{"compound": "double perovskite Sr2CuTeO6", "system": "substitutional N on the O site (N_{O}) (5-fold site), 16.7% N doping", "method": "HSEsol", "remark": "doubtful", "theoretical largest gap near E_F [eV]": 1.589}
{"compound": "GeSn3Si2N8", "space_group": "C2", "method": "HSE06", "theoretical largest gap near E_F [eV]": 2.413, "theoretical ε(lowest unoccupied) − ε(highest occupied) [eV]": 2.413}